formula & symmetry & system & functional & remark & result \\
\hline
m-HfO$_{2}$ (110) slab in vacuum (P21/c, 8 cation layers) & - & H$_{2}$O coverage of 5 per 38 Å² on each side & r²SCAN+rVV10 & not checked against measurements & layer-averaged bond length for cation layer 1 (layer 1 outermost, both faces averaged) 2.118 Å; layer-averaged bond length for cation layer 2 (layer 1 outermost, both faces averaged) 2.123 Å; layer-averaged bond length for cation layer 3 (layer 1 outermost, both faces averaged) 2.126 Å; layer-averaged bond length for cation layer 4 (layer 1 outermost, both faces averaged) 2.126 Å \\
gaseous RhBr3 & - & name: rhodium tribromide & B2GP-PLYP-D3(BJ)//ωB97X-D3(BJ) & a ground state's spin is unsure & triplet energy relative to the singlet (without ZPE) 0.36 eV; electronic energy of the quintet relative to the singlet 0.46 eV \\
clean TiN(100) surface & - & reaction Mo(PhEt)2 → C16H19Mo* + H* (by C-H scission, on the surface's metal atoms; Mo(PhEt)2 = bis(ethylbenzene)molybdenum) at a full inhibitor layer of butanal (bound by butanal → C4H7O* + ½ H2; 5.6 per nm²), less one molecule per cell,, 1.78 nm² of surface per supercell & optB88-vdW//r²SCAN+rVV10 & not checked against measurements; from a constrained structure, not a true saddle & transition-state energy referenced to the reactants at infinite separation 1.38 eV; E$_{a}$ from the adsorbed state 2.53 eV; ΔE$_{TS}$, inhibited minus uninhibited surface, each at its best site 1.48 eV \\
OH-terminated α-cristobalite SiO$_{2}$(101) with 4.9 single Si-OH groups per nm² & - & band of the skeletal bend at N bonded to two C and Hf (mixed with the torsion of CH3 bonded to N; Hf-N stretch of N bonded to two C and Hf; one mode per cell) at the reacting site after the step O-Hf(C5H5)(NMe2)2* → O-HfH(C5H5)(NMe2)* + MeN=CH2 (earlier: HfCp(NMe2)3 binds at O-H and loses NMe2 as HNMe2), computational cell 1.6 nm² in area & GGA-PBEsol & not checked against measurements; the product may have lower forms & surface-normal component of the infrared intensity per cell 1.5 km/mol \\
alpha-aluminum(III) oxide & R$\bar{3}$c & $\mathrm{F_{O}}$-$\mathrm{C_{Al}}$ associate, defect charge +2, C1 point symmetry & HSE06 at r²SCAN's lattice & - & average C–O bond length over 3 bonds to the defect C 1.292 Å; average F–Al bond length over 2 bonds to the defect F 1.862 Å \\
SiH$_{3}$SiH$_{2}$ on Si/Ru(0001) at an Si precoverage of 11.8 atoms/nm² & - & slab area 1.02 × 10⁻¹⁴ cm² per cell & rev-vdW-DF2 & the surface itself rearranges; the layer rearranges into a lower form than its reference & net Bader charge of the adsorbate 0.14 e; work function change upon adsorption, ΔΦ -0.21 eV; largest harmonic frequency of the adsorbed species 2160 cm⁻¹ \\
gas-phase In(O)H fragmenting into InO and atomic hydrogen & - & - & r²SCAN-D4//ωB97X-D3(BJ) & not checked against measurements & bond dissociation energy D_0 2.53 eV \\
single N-for-O substitution in an amorphous oxide with cation composition In:Ga:Zn = 3:1:1 & - & site-averaged, Fermi level at the conduction band minimum (n-type limit), ½N$_{2}$ and ½O$_{2}$ references & HSE & a learned potential made the glass; not checked against measurements, and a related check on crystals missed & defect formation energy, q = +1 5.16 eV; defect formation energy, q = -1 4.16 eV \\
CHCHCHCHCHCHCCH* → CHCHCHCHCHCHCC* + H* on Cu(111) & - & - & rev-vdW-DF2 & not checked against measurements & ΔE$_{rxn}$ (species adsorbed separately) 0.28 eV \\
bare C54-TiSi2(001) & - & O atom (in OH; bonded to H, and to Si and Ti of the surface; donating an H bond to O) of reacted H2O2 (split into OH (on Ti) and OH (on Si and Ti)), coverage 0.64 per nm² & RPBE ΔSCF on r²SCAN+rVV10 geometries & not checked against measurements; the thin slab distorts; the surface is metastable, as it has a lower form; other products may be lower & O 1s core-level shift relative to O bonded to H and O in gas-phase H$_{2}$O$_{2}$ (adsorbate-free surface's work function added) -4.98 eV \\
h-boron nitride & P6$_{3}$/mmc & $\mathrm{C_{N}}$, -1 charge state, lattice parameters fixed at experimental values & r²SCAN & - & avg. Bader charge (3 B sites, 1.5 Å from defect center) 2.10 e; avg. Bader charge (6 N sites, 2.5 Å from defect center) -2.22 e; avg. Bader charge (3 B sites, 2.9 Å from defect center) 2.21 e; avg. Bader charge (2 B sites, 3.3 Å from defect center) 2.22 e; Bader effective charge of an individual N atom at a distance of 3.6 Å from the defect center -2.22 e \\
clean MgO(100) surface & - & surface Mg atom (bonded to 5 O, and to F of the adsorbate; 2.2 Å below the adsorbate-free surface's top heavy atom) beside reacted CF2 (split into CO (with O from the slab, on Mg) and 2 × F (on Mg)), adsorbed at an areal density of 0.71/nm² & HSE06 ΔSCF on r²SCAN+rVV10 geometries & its lab check passed, but had no case like this; other products may be lower & Mg 2p3/2 core-level shift with respect to the substrate line 0.33 eV \\